First-principles data

amorphous HfO2 on an amorphous SiO2 substrate, O vacancy with added F (charge -1; 1.6 Å into the amorphous HfO2 from the interface; nearest its centre are F at 0.0 Å, Hf at 2.1 Å and Hf at 2.2 Å) in a stack by PBEsol on HSE06 geometries (remark: atoms' shifts narrowly missed their lab check; one small model of the interface; includes a wider rearrangement of the stack; atoms move off their sites) → initial-state Hf 4f BE with the defect minus that without it, for one atom 2.1 Å from the defect center 0.07 eV, initial-state Hf 4f BE with the defect minus that without it, for one atom 2.2 Å from the defect center -0.20 eV, initial-state O 1s BE with the defect minus that without it, for one atom 2.4 Å from the defect center -0.40 eV, defect-induced chemical shift of the oxygen 1s binding energy (initial state, one atom, lower-valued of 2 environments at 2.5 Å from the defect centre) -1.28 eV, defect-induced O 1s BE shift without final-state effects (one atom 2.5 Å from the defect center, higher signed value of the 2 site types there) -0.37 eV, initial-state O 1s BE with the defect minus that without it, for one atom 2.6 Å from the defect center -0.53 eV
monoclinic HfO2(010) between TiN(001) electrodes with 3.7 more O per nm², F on O's site (2.0 Å into the monoclinic HfO2(010) from the electrode's outer plane; nearest its centre are F at 0.0 Å, Hf at 2.2 Å and Ti at 2.2 Å) in a stack by PBEsol on r2SCAN geometries (remark: atoms' shifts narrowly missed their lab check; one small model of the interface) → initial-state Hf 4f BE with the defect minus that without it, for one atom 2.2 Å from the defect center 0.22 eV, initial-state Ti 2p BE with the defect minus that without it, for one atom 2.2 Å from the defect center -0.40 eV, initial-state Hf 4f BE with the defect minus that without it, for one atom 2.3 Å from the defect center 0.17 eV, initial-state O 1s BE with the defect minus that without it, for one atom 2.6 Å from the defect center 0.11 eV, initial-state O 1s BE with the defect minus that without it, for one atom 2.7 Å from the defect center 0.03 eV, defect-induced ΔE_B(O 1s) (initial state, averaged over 2 atoms 2.8 Å from the defect center, lower of 2 distinct values there) 0.07 eV